Calculations on S3Se2SiY6 (C2/m) with r2SCAN yield an incompressibility of 85 GPa.